DFT results

Task: estimate the r2SCAN-D4//ωB97X-D3(BJ) result for the gas-phase dissociative electron attachment e⁻ + TiCl4(PMe3) → TiCl3(PMe3)⁻ + Cl (remark: not checked against measurements).
Answer: thermochemical onset at 0 K 2.15 eV

Task: estimate the rev-vdW-DF2 result for the reaction CHCNCH* → CHNC* + CH* on Ir(111) (remark: this method missed its lab check).
Answer: intrinsic activation energy of the surface step, from the adsorbed reactant 1.19 eV

Q: What does r2SCAN + one-dimensional multiphonon theory with HSE06 coupling give for the C interstitial in α-quartz silicon dioxide (spin magnetic moments of 0 and 1 μB in charge states 0 and -1, respectively) (remark: one vibration describes it poorly; such values missed their lab check badly, and real capture can be far faster)?
A: The direct MPE electron capture cross section at 300 K (initial charge 0) is 2.8e-18 cm².

Task: estimate the DFT (r2SCAN) result for an O atom (of a hydroxyl; neighbours In at 2.28 Å (which has 6 O), In at 2.30 Å (6 O), In at 2.31 Å (6 O); H at 0.977 Å; 0.98 Å from the defect) at interstitial H (charge +1; as a hydroxyl; nearest metals In at 2.6 Å, Zn at 2.7 Å, In at 2.7 Å, Ga at 2.7 Å and In at 2.8 Å) in amorphous oxide with a metal composition of In:Ga:Zn = 3:1:1 (remark: not checked against measurements; a learned potential made the glass; without the cell's charged background, about 0.2 eV higher per unit of positive charge; with the core hole its sign may differ).
Answer: initial-state O 1s core-level binding energy shift relative to the O average in the defect-free film 1.38 eV and initial-state O 1s core-level shift (CLS) from the same atom's binding energy in the pristine structure 1.28 eV

Q: What does PBE0-D3(BJ) give for the gas-phase reaction GeCl4(AsH3) → GeCl4 + AsH3 (remark: a ligand is only loosely held)?
A: The Ge-As bond length to the leaving ligand in the reactant is 4.136 Å, the total Wiberg-Mayer bond order to the leaving ligand is 0.00, the total Bader charge of the departing ligand in the reactant complex is 0.01 e and the electronic dissociation energy to frozen fragments is 10 kJ/mol.

Task: estimate the r2SCAN+rVV10 result for an unsupported (011) nanosheet comprising 7 cationic layers of antipolar Pbca-Hf0.5Zr0.5O2 (pristine surface, alternating planes of hafnium and zirconium, indexed using lattice parameters 10.0, 5.2 and 5.1 Å) (remark: not checked against measurements).
Answer: mean metal–ligand bond distance ⟨d⟩ in metal layer 1 numbered from the termination with the higher vacuum level 2.042 Å, mean metal–ligand bond distance ⟨d⟩ in metal layer 2 numbered from the termination with the higher vacuum level 2.132 Å, mean metal–ligand bond distance ⟨d⟩ in metal layer 3 numbered from the termination with the higher vacuum level 2.147 Å, mean metal–ligand bond distance ⟨d⟩ in metal layer 4 numbered from the termination with the higher vacuum level 2.146 Å, mean metal–ligand bond distance ⟨d⟩ in metal layer 5 numbered from the termination with the higher vacuum level 2.146 Å and mean metal–ligand bond distance ⟨d⟩ in metal layer 6 numbered from the termination with the higher vacuum level 2.133 Å

Task: estimate the DFT (r2SCAN) result for wz-GaN with a cation-site Gd concentration of 33.3% ((0001) film, equibiaxial strain +1%, one SQS realization, cell contents Ga32Gd16N48) (remark: not checked against measurements).
Answer: static dielectric constant in the c-plane, strain-clamped 12.30 and static dielectric tensor component ε33 at fixed strain 15.95

Task: estimate the harmonic transition-state theory on rev-vdW-DF2 result for the reaction Ti(N(CH3)2)2Cl2* → Ti(N(CH3)2)Cl2* + N(CH3)2* on Si-terminated C54-TiSi2(111) (remark: this method missed its lab check on barriers).
Answer: log10(kf/s⁻¹) at 200 °C 10.2, log10(kf/s⁻¹) at 300 °C 10.8, log10(kf/s⁻¹) at 400 °C 11.2, base-10 logarithm of the per-site reverse rate constant in s⁻¹ at 300 °C and unit coverages 9.1 and log10 of the reactive sticking probability at 300 °C 0.0